Computed values

The band of the bend of SiH bonded to three Si (4 modes per cell) at the reacting site after the step Si-H* + RuCp2 → Si-Ru(C5H5)* + CpH on H-terminated Si(100)-(2×1) (one H per dimer atom) (cell area 1.2 nm²) was studied in r2SCAN+rVV10 (remark: the product may have lower forms), where its mean harmonic wavenumber weighted by IR intensity equals 629 cm⁻¹ and its vibrational wavenumber in the harmonic approximation with hydrogen exchanged for deuterium equals 464 cm⁻¹.
The band of the twist of SiH2 bonded to I and O (one mode per cell) at the reacting site after the step O-H* + SiH2I2 → O-SiH2I* + HI on amorphous SiO2 surface with 4.1 OH groups per nm² (cell area 1.5 nm²) was studied in rev-vdW-DF2 (remark: such values missed their lab check in r2SCAN+rVV10; one small patch, and a learned potential made the glass; the product may have lower forms), where its harmonic frequency ω equals 712 cm⁻¹.